HSE06 gives Mg2CaAs2 (space group P-3m1, trigonal) a valence band complexity factor Nv*K* from HSE06 of 1.2, a minimum effective mass of holes over all directions at the HSE06 level of 0.20 m_0, a maximum effective mass of holes over all directions with the HSE06 hybrid functional of 0.84 m_0, a minimum same-k energy spacing between the topmost valence band and the next near the valence band maximum in HSE06 of 0.03 eV, an assured hole complexity factor calculated with the HSE06 hybrid functional of 1.2 and an assured DOS mass md* for holes from HSE06 of 0.45 m_0.
r²SCAN+rVV10 gives Tl5Te3 (space group I4/mcm) a theoretical density of 9.19 g/cc, an energy above the lowest-energy combination of other phases of -12 meV/atom, a cohesive energy of 2.75 eV atom⁻¹ and a DOS at EF of 0.31 per eV per atom. When it is measured, the density is 9.29 g/cm³ (Cr5B3 type, X-ray density, X-ray diffraction).
r²SCAN+rVV10 gives As18H16S22 (space group P-1, triclinic) a formation enthalpy of -0.13 eV atom⁻¹.
band alignment in G0W0 (on r²SCAN's bands) predicts that the (100) surface of CdP2 (space group Pna21) has an IP (G0W0) of 5.45 eV and a depth of the G0W0 conduction band minimum below the vacuum level at the most stable surface of 3.30 eV.
HSE06 predicts that TiLaSbO6 (space group P312, trigonal) has a theoretical Eg (direct) of 4.83 eV and a theoretical band gap including spin-orbit coupling of 4.68 eV.
r2SCAN gives Pt3Nb (space group I4/mmm, tetragonal) an incompressibility of 274 GPa.
r2SCAN predicts that Ni16GaSi31 (space group R3m) has a formation enthalpy of -0.30 eV atom⁻¹.
r2SCAN gives the (0001) surface of ErRbS2 (space group R-3m, rhombohedral) a γ_surf of 0.55 J/m^2.
r2SCAN predicts that the (100) surface of BiAgNb6 (space group Pm-3, cubic) (remark: on the Nb side of (100), with the saddle 0.63 eV below the gas) has a r2SCAN H2O(g) dissociative chemisorption barrier of 0.00 eV.
r²SCAN+rVV10 predicts that Al7Ga6MoSb6As7O (space group P1, triclinic) has an energy above the lowest-energy combination of other phases of 246 meV/atom.
r²SCAN+U gives ScCu3Ba4O9 (space group Pm-3n, cubic) a net magnetization of 0.01 μB per atom.
r2SCAN predicts that Sr2Nd2O5 (space group Cmcm) has a formation enthalpy of -3.29 eV atom⁻¹.
r²SCAN+rVV10 predicts that the (10-14) surface of barium thorium oxide (space group R3c, rhombohedral) has a γ_surf of 1.12 J/m^2.
r2SCAN gives Sc3SiS2 (space group Immm) a shear modulus μ of 66 GPa and a Young's modulus of 160 GPa.
r2SCAN predicts that the (11-24) surface of AlW3N6 (space group P63/mcm) has a γ_surf of 1.13 J/m^2.
r²SCAN+U+rVV10 gives CrNi4LiO6 (space group C2/m, monoclinic) a formation enthalpy of -1.61 eV atom⁻¹.
r²SCAN+rVV10 gives AlGaNa2Te4 (space group I-42m, tetragonal) a theoretical band-gap energy of 0.99 eV.
r2SCAN gives C40 TiSi2 (space group P6222) a mean specific surface energy of the Wulff polyhedron of 1.65 J/m^2, an equilibrium crystal shape (ECS) flatness of 1, a Wulff shape elongation of 1.09, a sphericity of the equilibrium crystal shape of 0.93 and an energy of formation for a particle 5 nanometres in size of -0.324 eV atom⁻¹.
r2SCAN gives Au3Ca8Si12 (space group Cmmm, orthorhombic) a theoretical density of 4.14 g/cc, an energy above the lowest-energy combination of other phases of 23 meV/atom, a cohesive energy of 4.23 eV atom⁻¹ and a DOS at EF of 0.23 per eV per atom.
r²SCAN+rVV10 predicts that the (010) surface of LiSbO2 (space group C2/c, monoclinic) has an electron affinity (semilocal DFT) of 3.04 eV and an ionisation potential from a semi-local functional of 5.22 eV.
r2SCAN predicts that In3Rh2Sb (space group Pn-3m, cubic) has a net magnetization of 0.00 μB per atom.
HSE06 predicts that NbZr2O2N3 (space group Cmcm, orthorhombic) has a theoretical band-gap energy of 2.46 eV.
DD-RSH-CAM with spin-orbit coupling gives Bi7Cs3O9Te3 (space group P-3, trigonal) a theoretical energy by which the lowest direct gap exceeds the band gap with the DD-RSH-CAM functional of 0.01 eV.
r2SCAN predicts that the (011) surface of AlZn3CuPt9Ni2 (space group Pmmm, orthorhombic) (remark: on the NiPt5ZnAl side of (011), with the saddle 0.11 eV below the gas) has a r2SCAN H2O(g) dissociative chemisorption barrier of 0.00 eV.
r2SCAN predicts that Cd3Y4F18 (space group I-43m, cubic) has a mean specific surface energy of the Wulff polyhedron of 0.74 J/m^2, an equilibrium crystal shape (ECS) flatness of 1, a Wulff shape elongation of 1, a sphericity of the equilibrium crystal shape of 0.97 and an energy of formation for a particle 5 nanometres in size of -3.638 eV atom⁻¹.
r²SCAN+U gives nickel orthovanadate (space group Pmna, orthorhombic) a theoretical density of 4.85 g/cc and an energy above the lowest-energy combination of other phases of 18 meV/atom. Experimentally, Ni3V2O8 (Cmce) has a density of 4.86 g/cm³ (powder, X-ray density, X-ray and neutron diffraction).
r²SCAN+U+rVV10 predicts that cupric nitrate (space group P-1, triclinic) has a shear modulus μ of 9 GPa and a Young's modulus of 21 GPa.
RPBE predicts that the (100) surface of Ga5GeBiAs3 (space group Cm, monoclinic) (remark: relaxed again to a volume 8% larger than its try's) has a RPBE ΔE_ads(*H) of -0.33 eV, a ΔE_ads(OH) at the RPBE level of -0.10 eV and a difference in adsorption energy (H minus OH) calculated with the RPBE functional of -0.23 eV.
PBEsol predicts that Ag4Cd2Al3 (space group R3m) has a theoretical density of 7.96 g/cc, an energy above the lowest-energy combination of other phases of 26 meV/atom and a DOS at EF of 0.20 per eV per atom.
r2SCAN predicts that Sr2MnTiO6 (space group P4/mbm) has a maximum local moment m_max of 2.41 μ_B, a net magnetization of 0.00 T and an energy by which FM order is favored over the best competing order of -65 meV per magnetic atom.
r²SCAN+rVV10, against HSE06's band edges predicts that substitutional germanium on the arsenic site (Ge_As) in irarsite (IrAsS) (space group P2_13, cubic) has a dopant acceptor ionization energy EA − EV of 0.21 eV and a deepest defect level measured from the nearest band edge of 0.21 eV.
PBEsol predicts that a neutral N vacancy in LaHf6N9 (space group P-31m) has a change in total supercell magnetisation on introducing a vacancy of 0.00 μ_B.